Simulation summary

| Crystal | Space group | Functional | Electron density-of-states effective mass [m_0] | Nc at 300 K [per cm³] | Splitting between the lowest CB and the next like-spin CB [eV] | Density-of-states mass md* for holes [m_0] | Effective valence band density of states (300 K) [per cm³] | Energy offset ΔE to the next same-spin valence band [eV] |
|---|---|---|---|---|---|---|---|---|
| hexagonal RbCePo2 | P6_3/mmc | r²SCAN+rVV10 | 22 | 2.6e+21 | 0.00 | 27 | 3.5e+21 | 0.00 |